First-principles data

Compound & Space group & Method & Remark & E$_{f}$ [eV atom⁻¹] \\
\hline
HfTiCu & I4mm & mBEEF & - & -0.15 \\
PbSn$_{2}$Ir$_{3}$ & R32, No. 155 & r2SCAN & - & -0.10 \\
InNb$_{3}$ & Cmmm, No. 65 & PET-OMat-S (machine-learned potential) & - & 0.04 \\
Ag$_{2}$PdY$_{3}$ & P$\bar{3}$m1, No. 164 & PBEsol & - & -0.51 \\
GaNi$_{2}$Y & P6$_{3}$/mmc, No. 194 & OFR2 & - & -0.57 \\
Al$_{4}$Cu$_{4}$WCr$_{3}$ & I4mm, No. 107 & r2SCAN & - & -0.09 \\
SnGe$_{7}$Si$_{4}$ & P3m1, No. 156 & BLYP & - & 0.09 \\
Au$_{2}$Rb$_{5}$CsBr$_{4}$ & C2/m, No. 12 & WC & doubtful: it includes the strain energy of another functional's geometry & -1.25 \\
NbRh2Pd & P4/mmm & RPA@r²SCAN & - & -0.48 \\
SnScSbTe$_{4}$ & R3m, No. 160 & optPBE-vdW & - & -0.57 \\
RbBTiO$_{4}$ & F$\bar{4}$3m, No. 216 & SCAN & - & -2.90 \\
Au$_{3}$CsTe$_{2}$ & P$\bar{3}$m1, No. 164 & MS2 & doubtful: it includes the strain energy of another functional's geometry & -0.30 \\
Sn$_{4}$Ge$_{3}$Si$_{3}$ & R3m, No. 160 & PET-OMAD-S (machine-learned potential) & - & 0.12 \\
Hf2TaMo3 & Cmm2 & PET-OMAD-S (machine-learned potential) & - & 0.05 \\
In$_{2}$Pt & Fm$\bar{3}$m, No. 225 & LDA+SOC & - & -0.48 \\
Pd$_{4}$YMg$_{3}$ & P4/mmm, No. 123 & LDA & doubtful: it includes the strain energy of another functional's geometry & -0.75 \\
RhSc$_{6}$P$_{2}$ & P$\bar{6}$2m, No. 189 & LDA & - & -0.96 \\
Ir$_{2}$SbAsSe$_{2}$ & P2$_{1}$, No. 4 & N12 & - & -0.45 \\
AgBa$_{4}$LiC$_{2}$O$_{10}$ & I$\bar{4}$2m, No. 121 & PBEsol & - & -2.15 \\
Nb$_{4}$S$_{7}$Se & Cm, No. 8 & r²SCAN+D3(BJ) & - & -1.24 \\
Zr2Ti2SnSb & I4mm & PET-OMAD-S (machine-learned potential) & - & -0.61 \\
Al$_{4}$Ga$_{2}$P$_{3}$As$_{3}$ & P3m1, No. 156 & mBEEF & - & -0.60 \\
Pt$_{3}$HfB & Pm$\bar{3}$m, No. 221 & MACE-MPA-0 (machine-learned potential) & - & -0.45 \\
PbSi$_{3}$CGe$_{3}$ & Amm2, No. 38 & PET-OMAD-S (machine-learned potential) & - & 0.43 \\